DFT results

According to r2SCAN, a SrGe contact to O-terminated diamond(100) has an interfacial energy of -3.64 J/m². According to r2SCAN, a GaN channel with an amorphous Lu₀.₈B₀.₂O₁.₅ dielectric (remark: a learned potential made the glass) has a density of the dielectric of 8.402 g/cm3 and an ion-clamped dielectric constant of the insulator of 3.469. At the r2SCAN level, Sb3Si on amorphous Al2O3 (remark: a learned potential made the glass) shows a work function Φ of the detached electrode of 4.436 eV and a rigid work of separation of 0.330 J/m². At the a dielectric-dependent hybrid + SOC level, the Pb0.5Ca0.5TiO3/KNb0.25Ta0.75O3 heterojunction on a (001) Pb0.5Ca0.5TiO3 substrate (remark: this method failed a lab check: barrier for electrons) shows a conduction band offset E_c(KNb0.25Ta0.75O3) − E_c(Pb0.5Ca0.5TiO3) of -0.283 eV.